Calculations on ordered GaInTe2.5Se0.5 (Cm) with PET-OMat-S+D3(BJ) (machine-learned potential) yield an enthalpy of formation of -0.29 eV/atom.
With optB86b-vdW, we obtain for AgPdSc2 (Fm-3m) (remark: doubtful: it includes the strain energy of another functional's geometry) an enthalpy of formation of -0.59 eV/atom.
With r2SCAN+SOC, we obtain for OsCuLa2Si6 (Amm2) an enthalpy of formation of -0.56 eV/atom.
With GGA-PBEsol, we obtain for Al3Ni2La (P6/mmm) an enthalpy of formation of -0.59 eV/atom.
With LDA, we obtain for ordered ZnS0.5Se0.5 (P-4m2) an enthalpy of formation of -0.81 eV/atom.
Calculations on ordered In0.5Al0.5Se (C2/c) with HSE06 yield an enthalpy of formation of -0.79 eV/atom.
Calculations on Ag6N2O6SeS (R3) with AM05 yield an enthalpy of formation of -0.15 eV/atom.
With HSE06, we obtain for ordered In0.4Ga0.4Al0.2N (R3m) (remark: doubtful: it includes the strain energy of another functional's geometry) an enthalpy of formation of -0.39 eV/atom.
With SevenNet-0 (machine-learned potential), we obtain for HfIn2N2 (R-3m) (remark: doubtful: it includes the strain energy of another functional's geometry) an enthalpy of formation of -0.55 eV/atom.
With WC, we obtain for CdRbPO4 (I-4) an enthalpy of formation of -1.97 eV/atom.
Calculations on ordered Mg0.5Cd0.5B2C2 (P2/m) with HSE06 (remark: doubtful: it includes the strain energy of another functional's geometry) yield an enthalpy of formation of 0.04 eV/atom.
With HSE06, we obtain for ordered Ga0.5In0.5S (R3m) an enthalpy of formation of -0.47 eV/atom.
Calculations on Zr2C (P-3m1) with BEEF-vdW yield an enthalpy of formation of -0.63 eV/atom.
Calculations on Mg2STe (R3m) with GGA-PBEsol yield an enthalpy of formation of -1.06 eV/atom.
Calculations on MnPd2In (Fm-3m) with r2SCAN-L yield an enthalpy of formation of -0.45 eV/atom.
With LAK, we obtain for PtAu2Sc3 (P4/mmm) (remark: doubtful: it includes the strain energy of another functional's geometry) an enthalpy of formation of -0.96 eV/atom.